Calculated properties

We ran HSE06 on r2SCAN geometries on Mn-doped ZnO (P63mc, 6.25% of Zn sites substituted, 2.6×10²¹ cm⁻³) (periodic array of neutral dopants, at the undoped r2SCAN lattice, no spin-orbit coupling) (remark: not checked against measurements; the valence band edge is ill-defined) and found that its computed mean energy of the majority-spin impurity band in the gap (above the valence band edge) is 0.61 eV, its computed bottom of the majority-spin impurity band in the gap (above the valence band edge) is 0.38 eV, its computed top of the majority-spin impurity band in the gap (above the valence band edge) is 0.93 eV, its filling of the majority-spin impurity band in the gap is 100 %, its share on Mn of the majority-spin impurity band in the gap is 58 % and its share on Mn's neighbors of the majority-spin impurity band in the gap is 30 %.
When Mn-doped SiGe (F-43m, 7.3×10²⁰ cm⁻³, 3.12% of Si sites substituted) (ordered alloy, periodic array of neutral dopants, at the undoped r2SCAN lattice, no spin-orbit coupling) is calculated with TASK on r2SCAN geometries (remark: not checked against measurements; its carriers are neither clearly free nor bound; the valence band edge is ill-defined), the computed mean energy of the majority-spin impurity band in the gap (above the valence band edge) is 0.24 eV, the computed bottom of the majority-spin impurity band in the gap (above the valence band edge) is 0.02 eV, the computed top of the majority-spin impurity band in the gap (above the valence band edge) is 0.55 eV, the filling of the majority-spin impurity band in the gap is 4 %, the share on Mn of the majority-spin impurity band in the gap is 18 % and the share on Mn's neighbors of the majority-spin impurity band in the gap is 30 %.
When Ge-doped GaP (F-43m, 3.9×10²⁰ cm⁻³, 1.56% of Ga sites substituted) (periodic array of neutral dopants, at the undoped r2SCAN lattice, no spin-orbit coupling) is calculated with LAK on r2SCAN geometries (remark: not checked against measurements; its carriers are neither clearly free nor bound), the computed mean energy of the majority-spin impurity band in the gap (above the valence band edge) is 2.18 eV, the computed bottom of the majority-spin impurity band in the gap (above the valence band edge) is 1.92 eV, the computed top of the majority-spin impurity band in the gap (above the valence band edge) is 2.27 eV, the filling of the majority-spin impurity band in the gap is 57 %, the share on Ge of the majority-spin impurity band in the gap is 23 % and the share on Ge's neighbors of the majority-spin impurity band in the gap is 33 %.
When In-doped cubic ZnS (F-43m) with 1.56% of the Zn sites substituted (4.0×10²⁰ cm⁻³) (periodic array of neutral dopants, at the undoped r2SCAN lattice, no spin-orbit coupling) is calculated with LAK on r2SCAN geometries (remark: not checked against measurements), the computed mean energy of the majority-spin impurity band in the gap (above the valence band edge) is 2.71 eV, the computed bottom of the majority-spin impurity band in the gap (above the valence band edge) is 2.56 eV, the computed top of the majority-spin impurity band in the gap (above the valence band edge) is 2.74 eV, the filling of the majority-spin impurity band in the gap is 100 %, the share on In of the majority-spin impurity band in the gap is 43 % and the share on In's neighbors of the majority-spin impurity band in the gap is 46 %.
We ran r²SCAN on bismuth-doped 4H-SiC (P6_3mc) with [Bi_Si] = 3.8×10²⁰ cm⁻³ (0.781% of that sublattice) (periodic array of neutral dopants, site beside 4 C (quasi-cubic), at the undoped r2SCAN lattice, site symmetry 3m, no spin-orbit coupling) (remark: not checked against measurements; another form is close in energy, and other methods may prefer it) and found that its computed mean energy of the majority-spin impurity band in the gap (above the valence band edge) is 2.41 eV, its computed bottom of the majority-spin impurity band in the gap (above the valence band edge) is 2.16 eV, its computed top of the majority-spin impurity band in the gap (above the valence band edge) is 2.54 eV, its filling of the majority-spin impurity band in the gap is 86 %, its share on Bi of the majority-spin impurity band in the gap is 29 % and its share on Bi's neighbors of the majority-spin impurity band in the gap is 38 %.
We ran r²SCAN on manganese-doped 4H-SiC (P6_3mc) with [Mn_Si] = 7.6×10²⁰ cm⁻³ (1.56% of that sublattice) (periodic array of neutral dopants, site beside 4 C (quasi-cubic), at the undoped r2SCAN lattice, site symmetry 3m, no spin-orbit coupling) (remark: not checked against measurements; another form is close in energy, and other methods may prefer it) and found that its computed mean energy of the majority-spin impurity band in the gap (above the valence band edge) is 1.35 eV, its computed bottom of the majority-spin impurity band in the gap (above the valence band edge) is 1.08 eV, its computed top of the majority-spin impurity band in the gap (above the valence band edge) is 1.61 eV, its filling of the majority-spin impurity band in the gap is 33 %, its share on Mn of the majority-spin impurity band in the gap is 49 % and its share on Mn's neighbors of the majority-spin impurity band in the gap is 25 %.
We ran TASK on r2SCAN+rVV10 geometries on F-substituted 2H-MoTe₂ (P63/mmc, 6.25% of the Te sublattice, 1.6×10²¹ dopants/cm³) (bulk layered crystal, periodic array of neutral dopants, at the undoped r2SCAN+rVV10 lattice, site symmetry 3m, no spin-orbit coupling) (remark: not checked against measurements; another form is close in energy, and other methods may prefer it) and found that its computed mean energy of the majority-spin impurity band in the gap (above the valence band edge) is 0.51 eV, its computed bottom of the majority-spin impurity band in the gap (above the valence band edge) is 0.05 eV, its computed top of the majority-spin impurity band in the gap (above the valence band edge) is 0.96 eV, its filling of the majority-spin impurity band in the gap is 49 %, its share on F of the majority-spin impurity band in the gap is 0.0 % and its share on F's neighbors of the majority-spin impurity band in the gap is 71 %.
When 2H-MoTe₂ (P63/mmc) substitutionally doped with technetium to 5.4×10²⁰ cm⁻³ (4.17% of the molybdenum sites) (bulk layered crystal, periodic array of neutral dopants, at the undoped r2SCAN+rVV10 lattice, site symmetry mm2, no spin-orbit coupling) is calculated with r2SCAN on r2SCAN+rVV10 geometries (remark: not checked against measurements; another form is close in energy, and other methods may prefer it), the computed mean energy of the majority-spin impurity band in the gap (above the valence band edge) is 0.46 eV, the computed bottom of the majority-spin impurity band in the gap (above the valence band edge) is 0.33 eV, the computed top of the majority-spin impurity band in the gap (above the valence band edge) is 0.52 eV, the filling of the majority-spin impurity band in the gap is 100 %, the share on Tc of the majority-spin impurity band in the gap is 23 % and the share on Tc's neighbors of the majority-spin impurity band in the gap is 13 %.
When In-doped CdTe (F-43m, 4.5×10²⁰ cm⁻³, 3.12% of Cd sites substituted) (periodic array of neutral dopants, at the undoped r2SCAN+rVV10 lattice, no spin-orbit coupling) is calculated with TASK on r2SCAN geometries (remark: not checked against measurements; its carriers are neither clearly free nor bound), the computed mean energy of the majority-spin impurity band in the gap (above the valence band edge) is 1.82 eV, the computed bottom of the majority-spin impurity band in the gap (above the valence band edge) is 1.53 eV, the computed top of the majority-spin impurity band in the gap (above the valence band edge) is 1.87 eV, the filling of the majority-spin impurity band in the gap is 99 %, the share on In of the majority-spin impurity band in the gap is 27 % and the share on In's neighbors of the majority-spin impurity band in the gap is 53 %.
We ran TASK on r2SCAN geometries on 3C-SiC:Cd (F-43m, 1.56% of Si sites, [Cd] = 7.6×10²⁰ cm⁻³) (periodic array of neutral dopants, at the undoped r2SCAN lattice, no spin-orbit coupling) (remark: not checked against measurements; the valence band edge is ill-defined) and found that its computed mean energy of the majority-spin impurity band in the gap (above the valence band edge) is 0.18 eV, its computed bottom of the majority-spin impurity band in the gap (above the valence band edge) is 0.07 eV, its computed top of the majority-spin impurity band in the gap (above the valence band edge) is 0.27 eV, its filling of the majority-spin impurity band in the gap is 100 %, its share on Cd of the majority-spin impurity band in the gap is 14 % and its share on Cd's neighbors of the majority-spin impurity band in the gap is 32 %.
When rutile-phase GeO₂ (space group P42/mnm) with 6.25% of the Ge atoms replaced by Nb (2.2×10²¹ cm⁻³) (periodic array of neutral dopants, at the undoped r2SCAN lattice, no spin-orbit coupling) is calculated with r²SCAN (remark: not checked against measurements), the computed mean energy of the majority-spin impurity band in the gap (above the valence band edge) is 2.47 eV, the computed bottom of the majority-spin impurity band in the gap (above the valence band edge) is 2.35 eV, the computed top of the majority-spin impurity band in the gap (above the valence band edge) is 2.55 eV, the filling of the majority-spin impurity band in the gap is 100 %, the share on Nb of the majority-spin impurity band in the gap is 79 % and the share on Nb's neighbors of the majority-spin impurity band in the gap is 4 %.
When ZnSe (space group F-43m) doped with Ga to 1.4×10²¹ cm⁻³ (6.25% substitution of Zn) (periodic array of neutral dopants, at the undoped r2SCAN lattice, no spin-orbit coupling) is calculated with LAK on r2SCAN geometries (remark: not checked against measurements; its carriers are neither clearly free nor bound), the computed mean energy of the majority-spin impurity band in the gap (above the valence band edge) is 2.26 eV, the computed bottom of the majority-spin impurity band in the gap (above the valence band edge) is 1.82 eV, the computed top of the majority-spin impurity band in the gap (above the valence band edge) is 2.34 eV, the filling of the majority-spin impurity band in the gap is 98 %, the share on Ga of the majority-spin impurity band in the gap is 36 % and the share on Ga's neighbors of the majority-spin impurity band in the gap is 45 %.